rhombohedral Cd5Mg3S7Se in R3m | DFT-PBE | formation energy per atom -0.91 eV/atom
tetragonal Pt3Pd3Sb2 in I-4m2 | MACE-MPA-0 (machine-learned potential) | formation energy per atom -0.31 eV/atom
orthorhombic Sr4Bi2PN in Amm2 | DFT-PBE | formation energy per atom -0.69 eV/atom
tetragonal SmAuSi in P4/nmm | MACE-MPA-0 (machine-learned potential) | formation energy per atom -0.66 eV/atom